Computed values

PBEsol gives InGa5BAs7 in R3m, rhombohedral an elastic constant C33 of 155.0 GPa, an elastic constant C44 of 37.34 GPa, a Poisson's ratio (Hill average) of 0.259 and a Vickers hardness (empirical estimate) of 6.127 GPa.
PBEsol predicts that Sc2Au3In in P-3m1, trigonal has an elastic constant C33 of 173.4 GPa, an elastic constant C44 of 25.71 GPa, a Poisson's ratio (Hill average) of 0.373, a longitudinal speed of sound in a polycrystal of 3.649 km/s, a transverse speed of sound in a polycrystal of 1.641 km/s and an elastic Debye temperature of 207.1 K.
PBEsol predicts that W3GeSi5 in I4mm has an elastic constant C33 of 523.0 GPa, an elastic constant C44 of 202.4 GPa, a Poisson's ratio (Hill average) of 0.168, a longitudinal speed of sound in a polycrystal of 6.809 km/s, a transverse speed of sound in a polycrystal of 4.301 km/s and an elastic Debye temperature of 590.1 K.
PBEsol gives RuCoCu2Al6 in P3m1, trigonal an elastic constant C33 of 287.3 GPa, an elastic constant C44 of 77.01 GPa, a Poisson's ratio (Hill average) of 0.254, a longitudinal speed of sound in a polycrystal of 6.790 km/s, a transverse speed of sound in a polycrystal of 3.900 km/s and an elastic Debye temperature of 529.6 K.
PBEsol predicts that TiNb3C2P2 in P3m1 has an elastic constant C33 of 406.9 GPa, an elastic constant C44 of 210.0 GPa, a Poisson's ratio (Hill average) of 0.229, a longitudinal speed of sound in a polycrystal of 8.156 km/s, a transverse speed of sound in a polycrystal of 4.836 km/s and an elastic Debye temperature of 677.5 K.
r²SCAN gives BaTa2O6 in P-31m an elastic constant C33 of 95.56 GPa, an elastic constant C44 of 31.51 GPa, a Poisson's ratio (Hill average) of 0.321, a longitudinal speed of sound in a polycrystal of 4.639 km/s, a transverse speed of sound in a polycrystal of 2.381 km/s and an elastic Debye temperature of 317.2 K.
PBEsol gives Zr2AuAl2 in P4/mbm, tetragonal an elastic constant C33 of 187.1 GPa, an elastic constant C44 of 107.8 GPa, a Poisson's ratio (Hill average) of 0.233, a longitudinal speed of sound in a polycrystal of 5.514 km/s, a transverse speed of sound in a polycrystal of 3.253 km/s and an elastic Debye temperature of 406.3 K.
PBEsol predicts that Ag2CdSiTe4 in I-42m, tetragonal has an elastic constant C33 of 58.88 GPa, an elastic constant C44 of 21.14 GPa, a Poisson's ratio (Hill average) of 0.355, a longitudinal speed of sound in a polycrystal of 3.396 km/s, a transverse speed of sound in a polycrystal of 1.612 km/s and an elastic Debye temperature of 172.4 K.